[Meep, on r²SCAN] rhombohedral Zr₂CN [#166]: wire-grid polarizer extinction ratio at 365 nm = 17.9 dB, 365 nm transmittance as a wire-grid polarizer = 70 %
[r²SCAN] orthorhombic Cu₂Te₃(100) [#51]: workfunction = 4.7 eV
[HSE] Li2CdSnS4 [I-4]: theoretical bandgap energy = 3.2 eV [experiment: Li2CdSnS4 (orthorhombic, Pmn21): band gap 3.26 eV]
[HSE06, on the structure from r²SCAN+U, of the electrons alone, at long wavelengths] orthorhombic NaV₂O₄ [#59]: birefringence = 0.982, refractive index (RI) = 2.203
[r²SCAN+rVV10] rhombohedral MgAl₂Se₄ [#166]: heat of formation = -1.1 eV/atom
[r²SCAN] orthorhombic Y₂Rh₃In₅ [#36]: theoretical density = 8.40 g/cm^3, energy relative to competing phases = 29 meV per atom, cohesion energy = 4.31 eV/atom, D(EF) = 0.52 per eV per atom
[HSE] rhombohedral CaHgO₂ [#166], temperature: 300: highest principal lattice thermal conductivity at 300 K from the Peierls–Boltzmann equation with the HSE06 hybrid functional = 18.42 W/(m·K), average isotopically pure lattice thermal conductivity at 300 K (BTE, HSE06) = 14.10 W/(m·K), 4ph share of the total scattering rate of heat-carrying phonons at 300 K (HSE06 phonon BTE) = 5.8 %, Λ50 at 300 K (phonon BTE, HSE06) = 49.8 nm, a-axis lattice thermal conductivity at 300 K (BTE, HSE06) = 11.66 W/(m·K), lattice contribution to the thermal conductivity along b at 300 K (Boltzmann transport, HSE06 hybrid functional) = 11.66 W/(m·K)
[perturbation theory (r²SCAN+U)] triclinic Pb₅Ti₅O₁₄ [#1]: optical dielectric constant (AMSET input) = 7.2
[r²SCAN] hexagonal MnFeAl [#194]: shear modulus μ = 90 GPa, elastic modulus = 221 GPa
[HSE] monoclinic HgAu₂GeTe₃Se [#8]: theoretical bandgap energy = 0.3 eV
[isotropic Eliashberg theory in r²SCAN] orthorhombic Sr₂Cu₂In [#71]: isotropic Eliashberg Tc = 0.0 K
[r²SCAN+U, with HSE06's ε∞] monoclinic Fe₂P₃O₁₀ [#11]: highest zone-centre vibrational frequency including the LO shift = 1323 1/cm, polar coupling factor 1/ε(∞) − 1/ε(0) = 0.159
[Boltzmann equation in r²SCAN] rhombohedral KYTe₂ [#166]: r2SCAN BTE coherent share of κ_lat at 300 K = 2.55 %, max-to-min anisotropy ratio of the phonon thermal conductivity at 300 K from r²SCAN BTE calculations = 1.87, κ_lat along the lowest-conductivity axis (T = 300 K, r²SCAN) = 2.04 W/(m·K), average phonon linewidth-to-frequency ratio at 300 K from the Boltzmann transport equation with r2SCAN = 1.46 %, orientation-averaged phonon thermal conductivity at 300 K from r²SCAN Boltzmann transport calculations = 3.23 W/(m·K)
[r²SCAN+rVV10] TlGaTe2 [I4/mcm], (321) surface: surface energy γ = 0.4 J/m2
[r²SCAN] trigonal Sc₃CuGa₂ [#164]: theoretical density = 5.15 g/cm^3, energy relative to competing phases = 32 meV per atom, cohesion energy = 4.15 eV/atom, D(EF) = 0.56 per eV per atom
[GGA-PBEsol] V3CP [Cmcm]: heat of formation = -0.8 eV/atom
[r²SCAN] tetragonal Li₈Au [#139]: average volume per atom = 18 A^3/atom
[r²SCAN+D4] tetragonal ZrGeSb [#129]: bulk modulus K = 108 GPa
[HSE] tetragonal Cu₂HgSiS₄ [#121]: average volume per atom = 20 A^3/atom
[r²SCAN] rhombohedral Mg₃TeO₆ [#148]: shear modulus μ = 77 GPa, elastic modulus = 194 GPa
[r²SCAN] monoclinic Sr₅Ga₆O₁₄ [#14]: theoretical density = 4.93 g/cm^3, energy relative to competing phases = 4 meV per atom, cohesion energy = 5.19 eV/atom
[r²SCAN] hexagonal Zr₂CdN [#194]: heat of formation = -1.1 eV/atom
[HSE] Li3Zn2SbO6 [C2/m]: theoretical Eg (direct) = 4.78 eV, theoretical density = 5.31 g/cm^3, energy relative to competing phases = 22 meV per atom
[r²SCAN] orthorhombic Hf₃PtN [#63] (remark: without scattering by electrons; metallic, and in good metals electrons carry most of the heat; the lattice part leaves out scattering by electrons, so may be too high): κph,a (300 K, r2SCAN BTE) = 6.83 W/(m·K), b-axis lattice thermal conductivity at 300 K from the Boltzmann transport equation with r2SCAN = 4.17 W/(m·K), phonon thermal conductivity along the c axis at 300 K from r2SCAN Boltzmann transport calculations = 6.44 W/(m·K), average LTC at 300 K excluding isotope scattering, from r2SCAN Boltzmann transport calculations = 5.87 W/(m·K), κL along the highest-κ direction at 300 K (r2SCAN, BTE) = 6.83 W/(m·K)